Simulation summary

We ran LDA on layered hexagonal Al$_{0.67}$Sc$_{0.33}$N doped with 8.33 cat% La, held flat (clamped to the wurtzite phase's (0001) plane at +1% biaxial strain, one quasi-random Al28Sc16La4N48 cell) (remark: not checked against measurements) and found that its cell length a is 3.341 Å and its c is 4.547 Å.

When GaN:Si with compensating cation vacancies, layered hexagonal with the layers fixed flat, cation-site fractions 12.5% Si and 4.17% vacant (stress-free, one quasi-random Ga40Si6N48 cell) is calculated with LDA (remark: not checked against measurements), the cell length a is 3.239 Å and the c is 4.647 Å.